| formula | space group | functional | remark | calculated band gap [eV] |
|---|---|---|---|---|
| Cu2AlGaS4 | C2 | r2SCAN | doubtful: two programs disagree under PBEsol | 1.72 |